Simulation summary

According to rev-vdW-DF2, SiH3SiHSiH3 adsorbed on Ni/Si-terminated NiSi(111) precovered with 1.9 dmap per nm² (1.54 nm² cell, dmap: 1-dimethylamino-2-propoxide) (remark: the layer has a lower arrangement that the search missed) has a shortest bond from adsorbate Si to surface Si of 2.32 Å, a shortest bond from adsorbate Si to surface Ni of 2.53 Å, a shortest bond from adsorbate H to surface Ni of 1.72 Å, a longest Si-H bond length within the adsorbate of 1.61 Å and a longest Si-Si bond length within the adsorbate of 2.36 Å.

According to rev-vdW-DF2, SiH3SiH2SiH2 adsorbed on Si-terminated MnP-structured RhSi(011) (b < a < c) precovered with 12.6 Si nm⁻² (simulation cell of 1.58 nm² in the surface plane) (remark: the search may have missed a lower arrangement of the layer) has a shortest bond from adsorbate Si to surface Si of 2.36 Å, a Si-H bond length within the adsorbate of 1.50 Å and a longest Si-Si bond length within the adsorbate of 2.36 Å.

According to rev-vdW-DF2, SiH3SiH2SiH2 adsorbed on Si-terminated tetragonal WSi2(112) precovered with 14.5 Si per nm² (1.24 nm² cell) (remark: an adsorbed state may be short-lived; the search may have missed a lower arrangement of the layer) has a shortest bond from adsorbate Si to surface Si of 2.35 Å, a longest Si-H bond length within the adsorbate of 1.50 Å and a Si-Si bond length within the adsorbate of 2.35 Å.

According to rev-vdW-DF2, atomic Si adsorbed on Si-terminated IrSi(011) (axes b < a < c) precovered with 7.6 Si per nm² (1.57 nm² cell) has a shortest bond from adsorbate Si to surface Si of 2.37 Å.

At the rev-vdW-DF2 level, SiH2SiH2 adsorbed on Si-terminated Mo3Si(110) precovered with 5.9 O per nm² (1.35 nm² cell) (remark: an adsorbate has partly split) shows a shortest bond from adsorbate Si to surface Si of 2.32 Å, a shortest bond from adsorbate Si to surface Mo of 2.48 Å, a shortest bond from adsorbate H to surface Mo of 1.78 Å, a longest Si-H bond length within the adsorbate of 1.84 Å and a Si-Si bond length within the adsorbate of 2.72 Å.

According to rev-vdW-DF2, SiF2CH3 adsorbed on Si-terminated ZrSi2(021) (axes c < a < b) has a shortest bond from adsorbate Si to surface Si of 2.33 Å, a shortest bond from adsorbate Si to surface Zr of 3.37 Å, a shortest bond from adsorbate F to surface Zr of 2.50 Å, a C-H bond length within the adsorbate of 1.10 Å, a C-Si bond length within the adsorbate of 1.85 Å and a longest Si-F bond length within the adsorbate of 1.66 Å.

According to rev-vdW-DF2, SiH2I(ads) on C54-TiSi2(111) (Si-term., 8.8 Br/nm² preadsorbed) (simulation cell of 1.36 nm² in the surface plane) (remark: the surface itself rearranges; an adsorbed state may be short-lived; the layer has a lower arrangement that the search missed; the search may have missed a lower arrangement of the layer; may include a further rebuilding of the surface; the layer is metastable) has a shortest bond from adsorbate Si to surface Si of 2.40 Å, a Si-H bond length within the adsorbate of 1.49 Å and a Si-I bond length within the adsorbate of 2.47 Å.

At the rev-vdW-DF2 level, SiH3SiHSiH3* on N(CH3)2-precovered Si-terminated t-MoSi2(112) (4.0 N(CH3)2 per nm²) (simulation cell of 1.24 nm² in the surface plane) shows a shortest bond from adsorbate Si to surface Si of 2.41 Å, a longest Si-H bond length within the adsorbate of 1.50 Å and a longest Si-Si bond length within the adsorbate of 2.36 Å.